DFT results

r2SCAN+rVV10 run on AlMe2Cl adsorbed on α-quartz SiO2(0001) with 9.7 F per nm², coverage 0.70 per nm², intact (remark: at best metastable, as a reacted form is lower in r2SCAN+rVV10) finished: minimum Al-F distance between adsorbate Al and surface F = 2.11 angstrom, largest Δd(Al-Cl) on adsorption = 0.031 angstrom